Simulation summary

Within DFT-r2SCAN, Ag at the Σ11 (113)[1-10] symmetric tilt grain boundary of fcc Rh (preferred segregation site, areal solute density 1/0.84 nm⁻²) is found to have a solute-to-nearest-Rh distance for the Ag solute of 2.74 angstrom, a net atomic charge of the Ag solute (Bader) of 0.06 e and a site volume of the Ag solute from Voronoi tessellation of 15.2 Å^3.